Calculated properties

With one-shot HSE06 on r2SCAN+rVV10 orbitals and geometries, we obtain for a substrate-free ZrO₂ film 8 cation layers thick, cut parallel to the (001) plane of the tetragonal P42/nmc crystal (indexed on a 3.6 × 3.6 × 5.2 Å cell, with 2 H2O taken up on each face per 26 Å² cell) (remark: this method missed its lab check; it may have no barrier to the lower form; sensitive to the arrangement of H; only metastable; the k-mesh can miss a band edge) an IP (bulk VBM, average of both sides) of 7.58 eV.
With r2SCAN+rVV10, we obtain for a vacuum-separated HfO₂ (100) slab containing 6 cation planes and constructed from the antipolar orthorhombic structure (space group Pbca) (indexed on a 10.0 × 5.2 × 5.0 Å cell, with 3 H2O taken up on each face per 26 Å² cell) (remark: not checked against measurements; some molecules are loosely bound and turn easily; sensitive to the arrangement of H; the k-mesh can miss a band edge) an average ionization potential of the two surfaces of 7.86 eV, a χ (mean of both faces) of 2.86 eV and a calculated bandgap energy (counting any surface states) of 4.99 eV.
Calculations on a free-standing (011) film of 6 cation layers cut from polar orthorhombic (Pca21) Hf0.5Zr0.5O2 (polar axis c, Hf and Zr in alternate planes, with 1 × (OH⁻ added on the positive face and H⁺ added on the negative face) per 37 Å² cell) with one-shot HSE06 on r2SCAN+rVV10 orbitals and geometries (remark: this method missed its lab check; sensitive to the arrangement of H; the k-mesh can miss a band edge) yield a bulk-based ionization potential (IP) of the positive polar face of 8.05 eV and an ionization energy (IE) from the bulk VBM at the face with negative polarization charge of 6.94 eV.
With r2SCAN+rVV10, we obtain for a (001)-cut slab of θ-Al₂O₃ (C2/m) with 6 cationic layers and vacuum on both sides (indexed on a 11.8 × 2.9 × 5.6 Å cell, 2×1 cell, with 2 H2O taken up on each face per 34 Å² cell) (remark: the same calculation in HSE06 missed its lab check; sensitive to the arrangement of H; the k-mesh can miss a band edge) an IP (bulk VBM, average of both sides) of 6.94 eV.
Calculations on a freestanding (001)-oriented monoclinic HfO₂ (P21/c) thin film with a thickness of 6 cation layers (2×1 cell, bare, doped with 1 Ti for Hf per 53 Å² cell, dopants in the outermost cation layer) with r2SCAN+rVV10 (remark: not checked against measurements; the k-mesh can miss a band edge) yield an ionization energy (IE) on the side nearer the dopant atoms of 7.41 eV, an ionisation energy of the far face of 7.38 eV, an electron affinity Eea of the film face nearer the dopant atoms of 3.88 eV, a far-side electron affinity of 3.85 eV and a calculated bandgap energy (counting any surface states) of 3.53 eV.
Calculations on a substrate-free Hf₀.₅Zr₀.₅O₂ film with a thickness of 6 cation layers, cut parallel to the (001) plane of the polar Pca21 crystal (polar axis c, Hf and Zr in alternate planes, 1×2 cell, with 2 × (OH⁻ added on the positive face and H⁺ added on the negative face), doped with 1 Si for Hf per 53 Å² cell, dopants in the outermost cation layer at the polarization's positive face) with r2SCAN+rVV10 (remark: not checked against measurements; sensitive to the arrangement of H; the k-mesh can miss a band edge) yield an ionisation energy of the positively polarised face of 6.68 eV, an ionisation energy I of the surface with negative bound charge of 5.87 eV, an electron affinity of the positive polar surface of 2.49 eV, an electron affinity (negative polarization face) of 1.68 eV and a calculated bandgap energy (counting any surface states) of 4.19 eV.
Calculations on an unsupported (110) slab of rutile TiO₂ (space group P42/mnm) containing 4 cation layers (2×1 cell, with 2 H2O taken up on each face per 38 Å² cell) with one-shot HSE06 on r2SCAN+rVV10 orbitals and geometries (remark: not checked against measurements; sensitive to the arrangement of H; the k-mesh can miss a band edge) yield an average ionization potential of the two surfaces of 7.11 eV.